Calculated properties

[r2SCAN meta-GGA] low-density a-InGaZnO4 (ρ = 5.53 g/cm³), O atom (bonded to 1 Ga and 3 Zn; 3.64 Å from the defect) at an O vacancy (charge 0; the missing O was bonded to 1 Ga and 2 Zn; nearest metals Zn at 1.7 Å, Ga at 1.9 Å, Zn at 2.5 Å, Zn at 3.3 Å and Ga at 3.8 Å) (remark: not checked against measurements; a learned potential made the glass; it may ionize in a larger cell; with the core hole its sign may differ): ΔEB(O 1s, initial state) with respect to the pristine-film O average = 0.42 eV, ΔEB(O 1s, initial state) with respect to the same site in the defect-free cell = -0.08 eV